formula; symmetry; case; theory; remark; result
CoCu2Al4; C2/m; (100) surface, 12.5 Å film; BEEF-vdW; -; density of states within about 0.2 eV of the Fermi level 0.518 states/eV per atom
AlMgNi2; Fm-3m, cubic; (1 1 0) surface, 10.3 Å thick film; r²SCAN; -; density of states within about 0.2 eV of the Fermi level 0.530 states/eV per atom
Au8Sb; -; film with its surfaces parallel to the (110) planes, thickness ≈ 13 Å; HISS; -; density of states within about 0.2 eV of the Fermi level 0.286 states/eV per atom
B2V2Zr; I4/mmm, tetragonal; (1 0 0) surface, 10.2 Å thick film; r²SCAN; -; density of states within about 0.2 eV of the Fermi level 0.642 states/eV per atom
Ga2Ni5Sb; I4/mmm, tetragonal; (1 0 0) surface, 7.5 Å thick film; HSE06; doubtful: the average over energy may be far from the value at the Fermi level itself, and can even change the other way; density of states within about 0.2 eV of the Fermi level 0.367 states/eV per atom
Ag2CuIn4; C2/m; (001) surface, 10.5 Å film; HSE06; doubtful; density of states within about 0.2 eV of the Fermi level 0.358 states/eV per atom
CdLi2Tl; F-43m, cubic; -; r2SCAN+D4; -; "density of states within about 0.2 eV of the Fermi level 0.243 states/eV per atom; mean Fermi velocity 11.45 10⁵ m/s"
MgPd2Sc3; P4/mmm, tetragonal; -; r2SCAN+D3(BJ)-ATM; -; density of states within about 0.2 eV of the Fermi level 0.697 states/eV per atom
CrMo4W4; Fmmm, orthorhombic; (0 1 0) surface, 4.7 Å thick film; vdW-DF-C09; -; density of states within about 0.2 eV of the Fermi level 0.984 states/eV per atom
Ge2MnRhSr; I-4m2, tetragonal; (1 0 0) surface, 8.2 Å thick film; r²SCAN; -; "density of states within about 0.2 eV of the Fermi level 0.469 states/eV per atom; spin polarisation near the Fermi level 7.11 %; largest spin moment on one atom 3.685 μB"
Au3La3Mg2Sn; Amm2, orthorhombic; (0 1 0) surface, 6.5 Å thick film; BEEF-vdW; -; density of states within about 0.2 eV of the Fermi level 1.021 states/eV per atom
HfTe4; P4/mcc; (110) surface, 13.8 Å film; r2SCAN+rVV10; -; density of states within about 0.2 eV of the Fermi level 0.178 states/eV per atom
LaMg2Pd; Cmcm, orthorhombic; (1 0 0) surface, 10.7 Å thick film; HSE06; -; density of states within about 0.2 eV of the Fermi level 0.637 states/eV per atom
CeSi2; I4_1/amd, tetragonal; (1 1 0) surface, 5.7 Å thick film; HSE06; -; density of states within about 0.2 eV of the Fermi level 0.585 states/eV per atom
As2Ta; -; film with its surfaces parallel to the (101) planes, thickness ≈ 10 Å; N12; -; density of states within about 0.2 eV of the Fermi level 0.474 states/eV per atom
Si4Y3Zn2; C2/m, monoclinic; -; PBEsol; -; "density of states within about 0.2 eV of the Fermi level 0.311 states/eV per atom; shear modulus (Hill average) 73.52 GPa; Young's modulus (Hill average) 176.9 GPa; Poisson's ratio (Hill average) 0.203; longitudinal speed of sound in a polycrystal 6.243 km/s; transverse speed of sound in a polycrystal 3.811 km/s"